Computed values

HSE06-D3(BJ)//r²SCAN+rVV10 predicts that a neutral S atom on As's site in clean InAs(110) (1.57 nm² cell) (remark: r2SCAN+rVV10 missed its lab check; its electronic state is in doubt; may include the trapping of the dopant's carrier) has a segregation energy from the sixth atomic layer to the top atomic layer (negative if favourable) of -0.75 eV, a segregation energy from the sixth atomic layer to the second atomic layer (negative if favourable) of -0.28 eV, a segregation energy from the sixth atomic layer to the third atomic layer (negative if favourable) of -0.02 eV and a segregation energy from the sixth atomic layer to the fourth atomic layer (negative if favourable) of -0.03 eV.
rev-vdW-DF2 gives AlH(CH3) adsorbed on an aluminum-terminated RuAl(100) slab precovered with 13.0 fluorine atoms per nm² (periodic surface cell of 1.07 square nanometres) (remark: this method missed its lab check on clean surfaces; a bond is so stretched that an adsorbate may be little more than its pieces; the layer rearranges into a higher form than its reference, and a lower one may exist; it binds differently on the clean surface) a change in adsorption energy from the clean surface (positive if weaker) of -3.01 eV.
LAK on r²SCAN geometries predicts that a Zn atom (bonded to 4 O; 2.85 Å from the defect) at an O vacancy holding one H (charge +1; as H on metal; the missing O was bonded to 1 Ga and 3 Zn; nearest metals Zn at 1.9 Å, Ga at 2.0 Å, Zn at 2.0 Å, Zn at 2.4 Å and Zn at 3.1 Å) in amorphous ternary oxide containing gallium and zinc in a mole ratio of 1 to 5 (remark: such values missed their lab check; a learned potential made the glass) has a quadrupole coupling C_Q of ⁶⁷Zn of -28.1 MHz.
ωB97M-V//ωB97X-D3(BJ) predicts that the reactant complex of the gas-phase ligand exchange Ru(CH3)Cp(CO)2 + AlCl3 → RuCpCl(CO)2 + Al(CH3)Cl2 (singlet) (remark: not checked against measurements) has an enthalpy at 298 K relative to the separated reactants of -62.7 kJ/mol.
r²SCAN+rVV10 gives a Si atom (bonded to 2 Cl, and to O of the surface) of intact adsorbed SiCl2 on amorphous HfO2 surface at a coverage of 6.7 OH per nm² (areal coverage of 0.84 per square nanometer) (remark: one small patch, and a learned potential made the glass; a bond of the surface opens) a shortest bond length Si-Cl of 2.12 Å, a longest bond length Si-Cl of 2.31 Å, a bond length Si-O (to the surface) of 1.66 Å and a height above the adsorbate-free surface's top heavy atom of -0.1 Å.
r²SCAN gives substitutional Zr (ZrC) in carbon in Fd-3m, no. 227 (net magnetization 1 μB (q = +1), 0 μB (q = 0)) (remark: such barriers missed their lab check, and real ones can be far lower) a classical capture barrier from the configuration-coordinate curves (hole capture at charge 0) of 0.01 eV and a Marcus capture barrier (hole capture at charge 0) of 0.01 eV.
RPBE predicts that an ordered alloy with iron at a site fraction x = 1/16 on the molybdenum sublattice of molybdenum in Im-3m, no. 229 (Mo15Fe (Pm-3m), neutral cell, [100] uniaxial tension with lateral and shear stresses relaxed) has a true tensile stress (at 12.5% tensile strain) of 24.2 GPa, a true tensile stress (at 13.8% tensile strain) of 23.5 GPa and a true tensile stress (at 15% tensile strain) of 22.1 GPa.
r²SCAN on HSE06 geometries predicts that a defect pair of O at an interstitial site and F at an interstitial site (O(i)–F(i)) in zinc-blende Si0.5Ge0.5 in F-43m, no. 216 (an ordered alloy, charge 0, spin 1/2, about Cs symmetry, nucleus: Si with 4 Ge at 2.39 to 2.40 Å, 5.95 Å from the atom with the most spin) (remark: this charge is never the stable one; sensitive to the k-mesh) has a net spin on the atom (in its Voronoi cell) of 0.021 electrons.
binary-encounter-Bethe (BEB) theory on G0W0 levels//ωB97X-D3(BJ) gives gaseous Zn(OEt) (name: ethoxozinc) (remark: this method missed its lab check) a peak total electron-impact ionization cross section of 11.0 Å².
HSE06 predicts that Al on La's site next to Sr on La's site in hexagonal La2O3 in P-3m1 (charge 0, spin 1/2, about C1 symmetry, nucleus: O with 4 La at 2.38 to 2.47 Å, 2.91 Å from the atom with the most spin) (remark: a lower, rearranged state exists) has a net p spin on the atom (in its PAW sphere) of 0.028 electrons.
HSE06 on r²SCAN geometries gives a Zn atom (bonded to 4 O; 3.42 Å from the defect) at interstitial H (charge -1; as H on metal; nearest metals Zn at 1.7 Å, Ga at 1.7 Å, Zn at 2.6 Å, Ga at 3.2 Å and In at 3.3 Å) in amorphous In-Ga-Zn oxide (In:Ga:Zn = 1:1:2) (remark: such values missed their lab check; a learned potential made the glass; usually not the lowest form at this charge; includes a lasting rearrangement of the glass) a quadrupole coupling C_Q of ⁶⁷Zn of -19.3 MHz.
RPBE//rev-vdW-DF2 gives the elementary step SiF2I* + * → SiF2* + I* on Mo5Si3(110) with Si termination an activation barrier from the adsorbed reactant of 0.27 eV.
r²SCAN-D4/SMD//B3LYP-D4 with 12 explicit outer waters gives the reaction [Pb(C2O4)(H2O)3] + C2O4²⁻ ⇌ [Pb(C2O4)2(H2O)]²⁻ + 2 H2O in aqueous solution (ligand, in any protonation state: oxalate) (remark: the same calculation in ωB97M-V/SMD missed its lab check; the method's mean absolute error on like measurements is 2.9 log units) a log10 of the binding constant at 25 °C of 1.2.
HSE06 predicts that a defect pair of Ga-site Sn and N-site S (SnGa–SN) in hexagonal gallium nitride (total spin moment of 0 μB in the +2 charge state and 1 μB in the +1 charge state, with a metastable structure in the +2 charge state) (remark: the pair isn't bound at some charges; from an extrapolated curve; such values missed their lab check) has a relaxation energy (charge +1, from the geometry of charge +2) of 0.67 eV and a Huang Rhys factor (charge +1, from the geometry of charge +2) of 24.
r²SCAN with a full core hole gives an O atom (neighbours Ga at 1.85 Å (which has 4 O), In at 2.10 Å (6 O), In at 2.24 Å (6 O)) in amorphous ternary oxide containing indium and gallium in a mole ratio of 3 to 1 (quenched sample no. 5, free of defects, convolved with a 1 eV broadening function, energies calibrated on the observed peak of ZnO) (remark: not checked against measurements; a learned potential made the glass) a peak cross-section of the O K-edge absorption (1st of 4 peaks) of 1.19 Mb, a peak cross-section of the O K-edge absorption (2nd of 4 peaks) of 0.69 Mb, a peak cross-section of the O K-edge absorption (3rd of 4 peaks) of 0.56 Mb and a peak cross-section of the O K-edge absorption (4th of 4 peaks) of 0.32 Mb.
HSE06 gives Al-site Ta (TaAl) in α-alumina (charge -3, spin 1/2, about C1 symmetry, nucleus: Ta with 6 O at 2.10 to 2.24 Å, part of the defect and with the most spin) (remark: transition-metal guests' couplings missed their lab check; this charge is never the stable one; much of the isotropic part may be the PAW potential's error; the PAW potential made test molecules' isotropic parts too large; the orbital term is left out, and may be large; the isotropic part lacks core polarization; in a test radical the isotropic part was over 25% off the all-electron value) an isotropic ¹⁸¹Ta hyperfine coupling a of -185 MHz.
HSE06 predicts that a NH-decorated O vacancy near the interface of monoclinic HfO2(001) on an amorphous SiO2 layer (distance to interface 1 = 0.7 Å, in m-HfO2) (remark: one site in one model; the passivant doesn't stay bonded at the defect; the defect moves or rebonds away from this site; includes a wider rearrangement of the stack; this method missed its lab check) has a transition level above valence band of monoclinic HfO2 (+5/+4) of 0.73 eV.
r²SCAN gives cubic SrTiO3 (Pm-3m) with Hf at 12.5% of the Ti positions and a dopant density of 2.1 × 10²¹ /cm³ (neutral dopants arranged periodically, cell fixed to the undoped r2SCAN cell) (remark: not checked against measurements; forms that distort the whole host were lower) a mean linear lattice strain if the cell were freed of 0.668 %, a linear lattice strain per dopant density of 3.19 Å³ and a theoretical change in the band gap from the dopants' lattice strain alone of -0.045 eV.
HSE06 gives Au on Si's site in 4H-SiC in P63mc (4H polytype, charge -2, spin 1/2, on the hexagonal site of Si, about Cs symmetry, nucleus: C with 3 Si at 1.81 to 1.84 Å and 1 Au at 2.14 Å, 2.14 Å from the atom with the most spin, mean of 2 alike) an isotropic ¹³C hyperfine coupling a of 29.8 MHz, an axial ¹³C hyperfine coupling b (A∥ = a + 2b) of 22.7 MHz, a net spin on the atom (in its Voronoi cell) of 0.232 electrons, a net s spin on the atom (in its PAW sphere) of 0.008 electrons and a net p spin on the atom (in its PAW sphere) of 0.127 electrons.
HSE06 on r²SCAN geometries predicts that Be replacing Al at a screw-type threading dislocation with a c-type Burgers vector in aluminum nitride in P63mc, no. 186 (pure screw, b = [0001] along its own line, minimum-energy core found, single defect in a cell 10.0 Å long along the line) (remark: the same calculation in r2SCAN missed its lab check in Si) has a binding energy to the dislocation (positive if they attract, charge -1) of 2.21 eV.
GGA-PBEsol gives the band of the C-C stretch of CH3 bonded to C (mixed with the rock of CH3 bonded to C; skeletal bend at C bonded to three C and N; the highest in wavenumber of 4 such; 2 modes per cell) at the reacting site before the step O-SiH2(NHtBu)* + H2O → O-SiH2(OH)* + tBuNH2 (earlier: SiH2(NHtBu)2 binds at O-H and loses NHtBu as tBuNH2) on amorphous InGaZnO4 with 6.9 OH per nm² (1.2 nm² cell) (remark: such values missed their lab check in r2SCAN+rVV10; one small patch, and a learned potential made the glass) a harmonic wavenumber (intensity-weighted mean) of 1226 cm-1.
B3LYP-D4/C-PCM predicts that the third transition state in the aqueous cleavage of the Sn-O bond of SnF3-OSi(OH)3 (a cluster model of a silicate of Sn) by HCl (3 further explicit waters, etchant at 1 mol/L, its parts already together, a path on which the metal first binds the new group; at this point: Sn-O breaks) has a Sn-O distance (bond to the leaving group) of 2.693 Å and a magnitude of the imaginary frequency of 38 cm-1.
rev-vdW-DF2 gives an ordered monolayer of the phosphonic acid C8H19O3P (R-PO(OH)2 → RPO3H* + ½ H2, R = octyl) on bare Pt(111) surface (packing density 3.75 molecules/nm², 1 per supercell) (remark: this kind of calculation missed its lab check) a monolayer thickness (from the uncoated surface's top atom to the molecules', not counting H) of 9.7 Å.
GGA-PBEsol gives Rh substituting for W at a ⟨100⟩ edge dislocation in tungsten in Im-3m, no. 229 (Burgers vector b = ⟨100⟩, ξ = ⟨011⟩, glide on (011), linear defect density of 1 per 8.9 Å) a distance from Rh to its nearest atom (at the core) of 2.56 Å, a Löwdin charge of Rh (at the core) of 0.21 e, a distance of its best site from the core's centre of 1.7 Å and an excess Voronoi volume of its best site in the clean core of -5.7 %.